1. BaSnBi2 (Cmcm), (110) surface, 9.0 Å film: HSE calculated band-gap energy 0.00 eV
2. ScIrCoIn (F-43m), (110) surface, 6.7 Å film: HSE calculated band-gap energy 0.00 eV
3. rhombohedral SnNiCuAg (R3̄m), (101̄0) slab, 5.0 Å thick layer: HSE calculated band-gap energy 0.00 eV
4. monoclinic Cu₂GeSTe₂ (Cm): HSE12s calculated band-gap energy 0.00 eV
5. rhombohedral InSbGeTe₄ (R3m), two-dimensional structure, 1L: optPBE-vdW calculated band-gap energy 0.43 eV
6. trigonal WAlLaO₆ (P312): DFT-LDA calculated band-gap energy 3.02 eV
7. monoclinic CoRh (C2/m): GGA-PBEsol calculated band-gap energy 0.00 eV
8. FeSi₂ (iron disilicide), (110)-cut slab, thickness ~8 Å, Mn replacing the outermost Fe atoms: PBEsol+DMFT calculated band-gap energy 0.00 eV
9. orthorhombic Cu₃InO₂ (Cmce), (010) slab, 11.0 Å thick layer: r²SCAN calculated band-gap energy 0.56 eV
10. orthorhombic AgPd₅ (Cmmm), (010) slab, 11.7 Å thick layer: HSE calculated band-gap energy 0.00 eV
11. ScAgTe2 (P2/m): HSE12s calculated band-gap energy 1.19 eV
12. trigonal Zn₂Ba₂O₂SeTe (P3m1), (112̄0) slab, 4.2 Å thick layer: r²SCAN calculated band-gap energy 2.99 eV
13. triclinic VZnO₃ (P1̄), (001) slab, 15.0 Å thick layer: MS1 calculated band-gap energy 1.24 eV
14. tetragonal GaCd₂AgSe₄ (I4̄2m), (100) slab, 9.0 Å thick layer: HSE calculated band-gap energy 1.84 eV [experimental value: bulk GaCd2AgSe4 (phase not stated): band gap = 1.7 eV (293 K, approximate value)]
15. cubic GaPu₃ (Pm3̄m), (111) slab, 10.3 Å thick layer: EV93 (remark: not the ground state) calculated band-gap energy 0.00 eV
16. trigonal Ni₂Co₃Rh (P3m1), (112̄0) slab, 3.8 Å thick layer: HSE calculated band-gap energy 0.00 eV
17. monoclinic Bi₃AsSe₂ (C2/c), (010) slab, 6.9 Å thick layer: HISS calculated band-gap energy 0.00 eV
18. orthorhombic BiSrAs (Cmcm), (001) slab, 10.8 Å thick layer: optB88-vdW calculated band-gap energy 0.00 eV
19. trigonal MoW₂SiC₄ (P3m1): HISS+SOC calculated band-gap energy 0.00 eV
20. monoclinic GaInS₂Se (Cm), (010) slab, 3.8 Å thick layer: GGA-PBEsol calculated band-gap energy 2.06 eV
21. rhombohedral MnPbAg₂Cl₆ (R3̄), (112̄0) slab, 13.3 Å thick layer: HSE calculated band-gap energy 4.16 eV
22. trigonal AuPdSb₂ (P3̄m1), (101̄0) slab, 11.1 Å thick layer: HSE calculated band-gap energy 0.00 eV
23. trigonal Ga₃PSb₂ (P3m1), (112̄0) slab, 8.3 Å thick layer: r²SCAN calculated band-gap energy 0.97 eV
24. trigonal AgPt₂Se₃ (P3̄m1): GW (G₀W₀@HSE06) (remark: doubtful) calculated band-gap energy 0.36 eV